Computed values

When Re on Si's site in β-Si3N4 [P63/m] (in its lowest form at each charge) is calculated with DD-r2SCAN (remark: the supercell may bias an open shell's anisotropy; not checked against measurements), the minimum principal component of the elastic dipole tensor, charge state +1, Fermi level at the valence band maximum (positive for expansion) is 5.3 eV, the second-largest principal value of the elastic dipole tensor Pij at q = +1 with the Fermi level at the valence band edge (positive sign for expansion) is 15.4 eV and the most positive principal value of the elastic dipole tensor for charge state +1, Fermi level pinned at the VBM (positive for an expansive defect) is 15.7 eV.
We ran DD-r2SCAN on a vacancy on the boron sublattice complexed with the hydrogen interstitial in cubic BAs [F-43m] (charge-state-specific ground-state geometry) (remark: not checked against measurements) and found that its minimum principal component of the elastic dipole tensor, charge state -2, Fermi level at the valence band maximum (positive for expansion) is 0.8 eV, its second-largest principal value of the elastic dipole tensor Pij at q = -2 with the Fermi level at the valence band edge (positive sign for expansion) is 3.2 eV and its most positive principal value of the elastic dipole tensor for charge state -2, Fermi level pinned at the VBM (positive for an expansive defect) is 3.2 eV.
We ran DFT-r2SCAN on Si on C's site next to a vacancy of C in C [Fd-3m] (in its lowest form at each charge) and found that its minimum principal component of the elastic dipole tensor, charge state -2, Fermi level at the valence band maximum (positive for expansion) is -24.4 eV, its second-largest principal value of the elastic dipole tensor Pij at q = -2 with the Fermi level at the valence band edge (positive sign for expansion) is 25.4 eV and its most positive principal value of the elastic dipole tensor for charge state -2, Fermi level pinned at the VBM (positive for an expansive defect) is 25.4 eV.
We ran DD-r2SCAN on a fluorine self-interstitial complexed with the hydrogen interstitial in fluorite CaF2 (charge-state-specific ground-state geometry) (remark: not checked against measurements) and found that its algebraically smallest eigenvalue of Pij, the elastic dipole tensor, in the 0 charge state (positive if the crystal expands) is 3.1 eV, its P2 (q = 0), elastic dipole tensor eigenvalue with P1 ≤ P2 ≤ P3 (positive for expansion) is 6.4 eV and its maximum eigenvalue of the elastic dipole tensor Pij for q = 0 (positive = expansive) is 6.4 eV.